PBEsol predicts that Al in Cu at 600 °C has a barrier height of the exchange jump of 0.613 eV and a solute relaxation volume of 2.55 Å³.
LDA gives Mg in a dilute Al–Mg alloy at 250 °C and −0.5 GPa (remark: positive pressure is hydrostatic tension) a barrier height of the exchange jump of 0.451 eV, a solute relaxation volume of 4.55 Å³, a jump attempt frequency of 5.34 THz and a log10 of the impurity diffusion coefficient in cm² s⁻¹ of -14.42.